DFT results

With r2SCAN meta-GGA, we obtain for a neutral sulfur vacancy (next to 4 Sc) in Sc5CuS8 [F-43m, cubic] (supercell size: 28 atoms, reference: pure elements) a defect formation energy of 4.78 eV.
With r2SCAN meta-GGA, we obtain for the (110) face of ordered Hf0.75Zr0.25C [P4/mmm, tetragonal] (film 6.9 angstroms in thickness) a γ_surf of 1.86 J m⁻².
With rev-vdW-DF2, we obtain for ZrTeSe4 [P2/m] a lowest zone-center optical phonon frequency (negative if imaginary) of 36.38 cm^-1.
Calculations on the (110) face of TiNbV [P4/nmm, tetragonal] (film 6.7 angstroms in thickness) with r2SCAN+rVV10 yield an electronic DOS in a window of about ±0.2 eV centered on the Fermi energy of 1.430 states/eV per atom.
With MACE-MPA-0 (machine-learned potential), we obtain for Sr2HfBiO6 [P21/c, monoclinic] an E_f of -2.75 eV atom⁻¹.
Calculations on W substituting for Pt (site 3 of 3) in Pt3Al [P4/mbm] (1 in 24) with r2SCAN meta-GGA (remark: doubtful: the cells may differ in a second way, such as a distortion that only some of them made, so their differences needn't come from the stated change) yield an a-axis lattice constant of 5.501 angstrom, a lattice parameter c of 7.828 angstrom, a mean dopant-site bond length (CN = 12) of 2.756 angstrom and a lattice volume change on a per-atom basis of 0.393 %.
Calculations on the (110) face of Ga2SiS [I-42d, tetragonal] (film 5.9 angstroms in thickness) with HSE06 hybrid DFT yield a CBM depth below vacuum of 4.60 eV.
Calculations on Pb4SnSeTe4 [I4mm] with HISS yield a calculated band gap E_g of 0.64 eV.
With r2SCAN+rVV10, we obtain for scandium on the molybdenum site (site 4 of 5) in a sheet of ordered MoSe1.6Te0.4 (10% Sc substitution) a work function Φ of 5.39 eV.
With HSE06 hybrid DFT, we obtain for KNa2CrO4 [I-42m, tetragonal] a net magnetization of 0.12 μ_B/atom.
With r2SCAN+D3(BJ)-ATM, we obtain for the (100) surface of Zr2TiO6 [P42/mnm] (9.5 Å film) a γ_surf of 1.30 J m⁻².
With r2SCAN+SOC, we obtain for Mg substituting for Zn (site 1 of 2) in Ag6Zn6Sn [C2/m] (1 in 12) an electronic DOS in a window of about ±0.4 eV centered on the Fermi energy of 0.249 states/eV per atom.
With DFT-LDA, we obtain for Y6AsN2S2 [C2/m, monoclinic] an electronic DOS in a window of about ±0.4 eV centered on the Fermi energy of 0.379 states/eV per atom.
Calculations on Hg substituting for Al in CoAl2S4 [I41/amd] (1 in 8) with DFT-LDA (remark: not the ground state; doubtful: the moment doesn't fit the electron count, so bands are partly filled on this k-mesh) yield a net spin magnetic moment per cell of 11.21 Bohr magnetons and a largest on-site spin moment of 2.041 Bohr magnetons.
With HSE06 hybrid DFT, we obtain for ordered NaCl0.8Br0.2 [C2/m, monoclinic] a calculated min. direct gap of 5.776 eV.
Calculations on Hf5TaRu6 [Immm, orthorhombic] with DFT (PBEsol) (remark: without LO-TO splitting) yield a highest Γ-point phonon frequency of 212 cm^-1.